First-principles data

r2SCAN predicts that BaIr2In9 (space group P6/mmm) has a dimensionless electron–phonon coupling (EPC) strength λ of 0.23, a percentage of the electron-phonon coupling constant λ from the three lowest branches of 21 %, a superconducting transition temperature of 0.00 K, a T_c (anisotropic) of 0.00 K, a phonon-enhanced Sommerfeld coefficient of 5.5 mJ/(K² mol of formula units) and a spin-summed density of states at the Fermi energy of 0.16 per eV per atom.
r2SCAN with spin–orbit coupling gives n-type carriers in CaNb2O3(PO4)2 (space group C2/c) a max. power factor/τ (T = 300 K) of 15 ×10¹⁰ W/(m K² s), a max. power factor/τ (T = 600 K) of 24 ×10¹⁰ W/(m K² s) and a max. power factor/τ (T = 900 K) of 29 ×10¹⁰ W/(m K² s).
r2SCAN predicts that SnS2 (space group Fd-3m) has an electron Fröhlich coupling constant of 1.05, an electron polaron stabilization energy of 36 meV, an effective mass of the electron polaron of 0.53 m_0, a Fröhlich electron-phonon coupling parameter for holes of 1.71, a stabilisation energy of the hole polaron of 58 meV and a polaron-renormalised hole mass of 1.4 m_0.
r2SCAN predicts that CuMgO2 (space group I4_1/amd) (at T = 600 K) has a single-grain lattice thermal conductivity κ_l (a axis, 100 nm grain) of 7.4 W/m-K, a κ_L ∥ b (within one 100 nm grain) of 7.4 W/m-K and an intragranular κ_lat along the c axis (grain size 100 nm) of 2.1 W/m-K.
r2SCAN gives Sr2CuGe2O7 (space group P-42_1m) a convex hull distance ΔE_hull of 49 meV/atom, a cohesive energy E_c of 5.11 eV/atom and a calculated density of 4.60 g cm⁻³.
r2SCAN gives La2Mo2O9 (space group P1) a highest LO frequency of the IR-active modes of 964 1/cm.
r2SCAN with spin–orbit coupling gives KPrPdO3 (space group C2/m) (remark: The undoped crystal's own electrons and holes change the coefficient by 10 μV/K or more up to 10¹⁸ per cm³ at 600 K and up to 10²⁰ at 900 K, and the second set's often at heavier doping and lower temperature too. Those values, of which some even have their sign reversed, hang on the gap, and on giving electrons and holes the same relaxation time. r2SCAN usually makes a gap too narrow. In the DFT code and without spin-orbit coupling, HSE06 gives these bands a gap of 2.33 eV) an electrical conductivity per relaxation time σ/τ of the undoped material in its most conductive direction at 600 K of 0.038 ×10¹⁸ per Ω m s, an electrical conductivity per relaxation time σ/τ of the undoped material in its most conductive direction at 900 K of 0.83 ×10¹⁸ per Ω m s, a relaxation-time-normalized conductivity at 600 K (undoped, second-highest principal value) of 0.00055 ×10¹⁸ per Ω m s, a relaxation-time-normalized conductivity at 900 K (undoped, second-highest principal value) of 0.0096 ×10¹⁸ per Ω m s, an electrical conductivity divided by relaxation time (undoped, third-best conducting axis, 600 K) of 0.00023 ×10¹⁸ per Ω m s and an electrical conductivity divided by relaxation time (undoped, third-best conducting axis, 900 K) of 0.0041 ×10¹⁸ per Ω m s.
r2SCAN with spin–orbit coupling gives hole transport in HgZnTe2 (space group Cm) (remark: The undoped crystal's own electrons and holes change the coefficient by 10 μV/K or more up to 10¹⁸ per cm³ at 600 K and up to 10¹⁹ at 900 K, and the second set's often at heavier doping and lower temperature too. Those values, of which some even have their sign reversed, hang on the gap, and on giving electrons and holes the same relaxation time. r2SCAN usually makes a gap too narrow. HSE06 gives these bands a gap of 0.72 eV) a peak thermoelectric power factor per relaxation time at 300 K for a thermopower magnitude of 100 μV/K or more of 4.7 ×10¹⁰ W/(m K² s).
r2SCAN predicts that Cu3Si (space group I4/mmm) has an axial strain ε_a (%) at a volume strain of 1% of 0.34 and a % change in c per 1% change in cell volume of 0.32.
r2SCAN with spin–orbit coupling gives Ag2Ga2TeS3 (space group C2) an electrical conductivity per relaxation time σ/τ of the undoped material in its most conductive direction at 900 K of 0.0028 ×10¹⁸ per Ω m s, a relaxation-time-normalized conductivity at 900 K (undoped, second-highest principal value) of 0.0025 ×10¹⁸ per Ω m s and an electrical conductivity divided by relaxation time (undoped, third-best conducting axis, 900 K) of 0.0024 ×10¹⁸ per Ω m s.
r2SCAN with spin–orbit coupling predicts that hole transport in Sb3AsS6 (space group Pmc2_1) (remark: The undoped crystal's own electrons and holes change the coefficient by 10 μV/K or more up to 10¹⁸ per cm³ at 900 K, and the second set's often at heavier doping and lower temperature too. Those values hang on the gap, and on giving electrons and holes the same relaxation time. r2SCAN usually makes a gap too narrow. HSE06 gives these bands a gap of 1.42 eV) has a thermopower at 900 K for a doping level of 1e+18 cm⁻³ of 330 μV K⁻¹, a thermopower at 900 K for a doping level of 1e+19 cm⁻³ of 543 μV K⁻¹, a thermopower at 900 K for a doping level of 1e+20 cm⁻³ of 353 μV K⁻¹ and a thermopower at 900 K for a doping level of 1e+21 cm⁻³ of 168 μV K⁻¹.
r2SCAN predicts that Zn2SeS (space group P-4m2) has a Kurtz–Perry effective second-harmonic generation coefficient d_KP of 12.7 pm/V, a largest nonlinear optical coefficient d with fundamental and second harmonic polarised in the same direction of 17.4 pm/V and a Miller coefficient of 0.109 pm/V.
r2SCAN gives ZnC4O4·2H2O (space group C2/c) a vibrational frequency with the highest IR intensity of 3528 1/cm, an IR intensity of the most intense mode of 2409 km/mol, a total infrared intensity of 11729 km/mol and a highest LO frequency of the IR-active modes of 3564 1/cm.
r2SCAN+U and HSE06 gives NiGaCrO4 (space group P4_122) a maximum thickness-shear electromechanical coupling coefficient k² of 0.0 %, a maximum effective transverse piezoelectric coefficient e_31,f of 0.01 C m⁻² and a max. energy harvesting FoM of 0 GPa.
HSE06 with spin–orbit coupling predicts that hole transport in c-BN has a thermopower at 300 K for a doping level of 1e+18 cm⁻³ of 588 μV K⁻¹, a thermopower at 300 K for a doping level of 1e+19 cm⁻³ of 391 μV K⁻¹, a thermopower at 300 K for a doping level of 1e+20 cm⁻³ of 202 μV K⁻¹ and a thermopower at 300 K for a doping level of 1e+21 cm⁻³ of 60 μV K⁻¹.
r2SCAN gives Bi3SnO7 (space group C2221) (remark: has imaginary modes; may be too low, without LO-TO splitting) a phonon cutoff frequency of 696 1/cm.
r2SCAN predicts that Pb3ZrTi2O9 (space group Pmm2) has a spontaneous polarization P_s of 100 μC/cm2, a switching energy barrier ΔE (upper limit) of 43.8 meV/atom, a polar well depth ΔE per atom (upper bound) of 43.8 meV/atom, an upper bound on the ideal switching field of 7.9 MV/cm and an energy of the nonpolar reference structure relative to the polar phase of 43.8 meV/atom.
HSE06 with spin–orbit coupling gives holes in CuAlS2 (space group P-4m2) a thermopower at 900 K for a doping level of 1e+18 cm⁻³ of 759 μV K⁻¹, a thermopower at 900 K for a doping level of 1e+19 cm⁻³ of 561 μV K⁻¹, a thermopower at 900 K for a doping level of 1e+20 cm⁻³ of 365 μV K⁻¹ and a thermopower at 900 K for a doping level of 1e+21 cm⁻³ of 193 μV K⁻¹.
r2SCAN gives ScTe4 (space group P4/mcc) a superconducting gap parameter Δ of 0.31 meV, a relative spread of the superconducting gap of 23 %, a London magnetic penetration depth of 84 nm, a coherence length ξ of 220 nm, a phonon-enhanced Sommerfeld coefficient of 7.8 mJ/(K² mol of formula units) and a spin-summed density of states at the Fermi energy of 0.40 per eV per atom.
r2SCAN predicts that GaAlP2 (space group I-42d) (at T = 600 K) has a median mean free path of heat-carrying phonons of 350 nm, a κ-weighted median phonon speed of 3.7 km/s and a median phonon lifetime (heat-carrying modes) of 92 ps.
r2SCAN with spin–orbit coupling predicts that zinc-blende GaP has an electrical conductivity per relaxation time σ/τ of the undoped material at 900 K of 0.00020 ×10¹⁸ per Ω m s.
HSE06 with spin–orbit coupling gives electrons in Ge2TeS2 (space group Cc) a thermopower at 300 K for a doping level of 1e+18 cm⁻³ of -568 μV K⁻¹, a thermopower at 300 K for a doping level of 1e+19 cm⁻³ of -373 μV K⁻¹, a thermopower at 300 K for a doping level of 1e+20 cm⁻³ of -198 μV K⁻¹ and a thermopower at 300 K for a doping level of 1e+21 cm⁻³ of -63 μV K⁻¹.
r2SCAN+rVV10 gives michenerite (BiPdTe) an E_f of -0.36 eV/atom.
r2SCAN+rVV10 gives Ba2Mn2Bi2O (space group P6_3/mmc) an rms thermal displacement of Ba atoms parallel to c at 298 K of 0.104 Å, an rms vibrational amplitude of barium in a direction perpendicular to c at 298 K of 0.107 Å, an rms thermal displacement of Mn atoms parallel to c at 298 K of 0.095 Å, an rms vibrational amplitude of manganese in a direction perpendicular to c at 298 K of 0.108 Å, an rms thermal displacement of Bi atoms parallel to c at 298 K of 0.109 Å and an rms vibrational amplitude of bismuth in a direction perpendicular to c at 298 K of 0.098 Å.
r2SCAN with spin–orbit coupling predicts that n-type carriers in CsK2Ho(PO4)2 (space group P-3m1) has a thermopower at 300 K for a doping level of 1e+18 cm⁻³ of -397 μV K⁻¹, a thermopower at 300 K for a doping level of 1e+19 cm⁻³ of -208 μV K⁻¹, a thermopower at 300 K for a doping level of 1e+20 cm⁻³ of -68 μV K⁻¹ and a thermopower at 300 K for a doping level of 1e+21 cm⁻³ of -25 μV K⁻¹.
r2SCAN+rVV10 predicts that Ba3LaS4 (space group P2/c) has a volume per atom of 30.3 Å^3/atom.
HSE06 with spin–orbit coupling predicts that n-type carriers in InAlSb2 (space group P-4m2) has a thermopower at 600 K for a doping level of 1e+18 cm⁻³ of -457 μV K⁻¹, a thermopower at 600 K for a doping level of 1e+19 cm⁻³ of -274 μV K⁻¹, a thermopower at 600 K for a doping level of 1e+20 cm⁻³ of -143 μV K⁻¹ and a thermopower at 600 K for a doping level of 1e+21 cm⁻³ of -71 μV K⁻¹.
PBEsol predicts that Ca3Rh2Ga3 (space group Pnma) has a dimensionless electron–phonon coupling (EPC) strength λ of 0.41, a percentage of the electron-phonon coupling constant λ from the three lowest branches of 16 %, a superconducting transition temperature of 0.23 K, a T_c (anisotropic) of 0.24 K, a McMillan T_c of 0.27 K and an Allen–Dynes T_c of 0.28 K.
r2SCAN gives Ti2Ni2AlSb (space group I-42d) a phonon cutoff frequency of 360 1/cm, a mean phonon frequency of 225 1/cm, a θ_D (from mean phonon frequency) of 431 K, a largest frequency gap in the phonon band structure of 0 1/cm, a zero-point vibrational energy (ZPVE) of 41.8 meV/atom and a mass-specific isochoric heat capacity at 298 K of 0.372 kJ/(kg K).
r2SCAN predicts that C15 YFe2 (space group Fd-3m) has an rms atomic displacement of yttrium per Cartesian direction at 0 K of 0.039 Å and an rms atomic displacement of iron per Cartesian direction at 0 K of 0.045 Å.
r2SCAN with spin–orbit coupling predicts that ZnSiSb2 (space group I-42d) (remark: The undoped crystal's own electrons and holes change the coefficient by 10 μV/K or more up to 10¹⁹ per cm³ at 900 K, and the second set's often at heavier doping and lower temperature too. Those values hang on the gap, and on giving electrons and holes the same relaxation time. r2SCAN usually makes a gap too narrow. HSE06 gives these bands a gap of 1.02 eV) has a n_i at 600 K of 4.7e+16 per cm³ and a n_i at 900 K of 9.9e+17 per cm³.
r2SCAN predicts that Ca2Ag3AsO6 (space group C2/m) has a theoretical E_g of 1.38 eV.